PBEsol + transition-state theory with r2SCAN vibrations predicts that ZrSi (space group Cmcm, no. 63) (stoichiometric composition) (remark: the same calculation in r2SCAN missed its lab check on diffusion in compounds; a lower path may exist) has an Arrhenius activation energy of the a-axis mass-transport diffusion coefficient of complete formula units (not a tracer coefficient) at 300 °C of 5.84 eV, a log10 of the mass-transport (not tracer) diffusion coefficient of whole formula units in cm²/s at 100 °C along the a axis of -78.7, a log10 of the mass-transport (not tracer) diffusion coefficient of whole formula units in cm²/s at 300 °C along the a axis of -51.1 and a log10 of the mass-transport (not tracer) diffusion coefficient of whole formula units in cm²/s at 400 °C along the a axis of -43.5.

r2SCAN+rVV10 predicts that a bilayer of WSSe (Se-W-S from the bottom) on WSe2 in AbA AcA stacking (sites lettered from the bottom, anions in capitals, strained to a common lattice) (remark: not checked against measurements) has a ΔE relative to AbA BaB stacking of 70.14 meV per unit cell, a spacing of the atomic planes bounding the van der Waals gap of 3.852 angstrom and a dipole potential step (upper vacuum relative to lower vacuum) of -700.7 mV.

rev-vdW-DF2 gives the reaction SiH2Br2* → SiHBr2* + H* on Si-terminated tetragonal MoSi2(112) (remark: this method missed its lab check) a forward activation barrier from the adsorbed reactant of 0.39 eV and a transition-state energy referenced to the vapor-phase reactant of -0.09 eV.

r2SCAN+rVV10 gives the removal of one surface atom as Ru(g) on clean Ru(10-10) slab (lateral cell area of 0.92 nm²) (remark: not checked against measurements; an upper bound; its electronic state is in doubt; r2SCAN+rVV10's magnetism here may be an artefact) a ΔE_removal at the most favorable site found, with any ligands drawn from the surface of 7.91 eV.

r2SCAN with HSE06 band edges + a polaron self-interaction correction predicts that zinc replacing silicon (Zn_Si) in low quartz (SiO2) (best-case growth conditions for incorporation, μ_Zn = -2.3 eV and μ_Si = -6.86 eV with the elemental standard states as zero) (remark: not converged with the cell's size; not checked against measurements) has a defect formation energy ΔH_D,q (q = -1, E_F = E_V) of 6.63 eV and a ΔH_f (E_F = E_VBM + E_g/2) of 2.73 eV.

r2SCAN-D4//PBE0-D3(BJ) gives the gas-phase reaction Ti(C5Me5)Et3 → Ti(C5Me5)HEt2 + C2H4 (remark: not checked against measurements) a ΔH‡_298K for a single step of 138.3 kJ/mol.

HSE06 on r2SCAN geometries predicts that an O atom (bonded to 2 In, 1 Ga and 1 Zn at 1.99 to 2.29 Å) in amorphous In-Ga-Zn oxide (In:Ga:Zn = 2:1:1) (defect-free, quenched sample 2) (remark: such values missed their lab check; a learned potential made the glass) has a C_Q(¹⁷O) of 2.83 MHz.

B2GP-PLYP-D3(BJ)//ωB97X-D3(BJ) predicts that the gas-phase ion-pair formation e⁻ + FeCpMe(CO) → FeMe(CO)⁺ + Cp⁻ + e⁻ (remark: not checked against measurements) has a thermochemical onset at 0 K of 8.71 eV.